Simulation summary

DFT-r2SCAN predicts that Ca3Ir2Ge4 (C2/m) has an ε$_{2}$^inter(0.5 eV) of 29, an ε$_{2}$^inter(0.75 eV) of 26, an ε$_{2}$^inter(1 eV) of 25, an ε$_{2}$^inter(1.25 eV) of 24, an ε$_{2}$^inter(1.5 eV) of 20 and an ε$_{2}$^inter(2 eV) of 14.
r2SCAN+rVV10 predicts that triclinic AgPI$_{3}$ (P$\bar{1}$) has an average partial charge on silver by Bader partitioning of 0.32 e, an average partial charge on phosphorus by Bader partitioning of 0.23 e and an average partial charge on iodine by Bader partitioning of -0.18 e.